First-principles data

ScTiAg8 (P4/m) | GGA-PBEsol | enthalpy of formation -0.13 eV/atom
Tl2HSBr (P21/m), uniaxial strain ∥ [100]: +1% | GGA-PBEsol | theoretical band-gap energy 1.49 eV
NaLa2TaO6 (P21/c), -1.6% biaxial strain in the (010) plane | GGA-PBEsol | average volume per atom 13.5 Å^3/atom
wurtzite zinc monoxide, -1.5% (10-10) biaxial strain | GGA-PBEsol | strain energy 3.006 meV/atom | avg. in-plane stress (+ = tension) -2.701 GPa
NaAcTe2 (P63/mmc) | MVS | average electron effective mass 0.49 m₀
B3 magnesium selenide, +1.2% (111) biaxial strain | GGA-PBEsol | static relative permittivity 7.3
BaPt3 (R-3m), -4.5% [11-20] uniaxial strain, lateral dimensions fixed | MACE-MPA-0 (machine-learned potential) | strain energy 37.64 meV/atom | σ_uniaxial (tensile > 0) -11.06 GPa
SrCuO2 (Cmcm), -2% biaxial strain in the (010) plane | WC | strain energy 6.348 meV/atom | avg. in-plane stress (+ = tension) -3.692 GPa
CdZnSSe (P-6m2) | PBEsol+U | average volume per atom 19.0 Å^3/atom
SrMg4Sc (F-43m), uniaxial strain ∥ [110]: +1.6% | r²SCAN (remark: without LO-TO splitting) | highest Γ-point phonon frequency 318 cm⁻¹
PbCd3Se3S (Cm) | GGA-PBEsol | enthalpy of formation -0.49 eV/atom
AlB4N3P2 (Cm) | GGA-PBEsol | enthalpy of formation -0.52 eV/atom